Computed values

| crystal | space group | case | theory | remark | result |
|---|---|---|---|---|---|
| GaAl₄AsSb₄ | R3m | - | r²SCAN | - | wavenumber of the lowest-lying optical phonon at the Brillouin zone centre (negative if imaginary) 39.63 cm^-1 |
| ordered Zr₀.₅Ti₁.₅N | Amm2 | - | r²SCAN | - | average distance from Ti to its 3 nearest neighbors 2.088 Å |
| Lu2IrNi3 | R-3m | on the lattice of Sc2IrNi3 | LAK | - | DOS within ~0.2 eV of EF 0.806 states/eV per atom |
| K₂HgF₅ | P4/mmm | - | PBEsol | - | volume 20 Å^3/atom |
| MgHgSn₂As₃P | P1 | - | PET-OMat-S (machine-learned potential) | - | wavenumber of the lowest-lying optical phonon at the Brillouin zone centre (negative if imaginary) 38.25 cm^-1 |
| VAs₂ | C2/m | - | r²SCAN | without LO-TO splitting | top zone-centre optical mode 342 cm^-1 |
| InAl4Sb5 | I-4m2 | - | r²SCAN+D3(BJ)-ATM | without LO-TO splitting | top zone-centre optical mode 339 cm^-1 |
| Al2BiSbO8 | Cmmm | - | PBEsol | - | hole eff. mass (directional harmonic avg.) 1.299 m_e; G_VRH 107.0 GPa; polycrystalline Young's modulus (Hill) 272.1 GPa; polycrystalline Poisson's ratio ν (Hill average) 0.272; longitudinal sound speed in the polycrystalline material 7.196 km s⁻¹ |
| LaGaF6 | R-3 | - | AM05 | doubtful: the cell's symmetry or starting geometry may have kept it from a lower structure | wavenumber of the lowest-lying optical phonon at the Brillouin zone centre (negative if imaginary) -30.90 cm^-1 |
| Y₆WO₁₂ | R3̄ | uniaxially strained by +2.4% along [0001], zero transverse strain | HSE06 | - | theoretical band-gap energy 4.8 eV |
| NaLaRuH6 | F-43m | +6.75% shear strain between [001] and [110] | HSE06 | - | theoretical minimum direct band gap 3.854 eV |
| SrLaCo₂N₂ | P4̄m2 | - | r²SCAN | doubtful: a missing or small moment may come from starting with too little spin, or none | DOS within ~0.2 eV of EF 0.471 states/eV per atom |